Simulation summary

Compound & Symmetry & Theory & Result \\
\hline
ScSbO$_{4}$ (101) surface & No. 13 & r2SCAN+rVV10 & ionization energy 7.39 eV \\
Pb2BiVO6 & Cmc21 & DFT-r2SCAN & magnetic moment 0.00 μB per atom \\